Calculated properties

| Compound | Space group | Functional | Bulk modulus [GPa] |
|---|---|---|---|
| Ca3N6Nb2Zr | C2/m | DFT (r2SCAN) | 195 |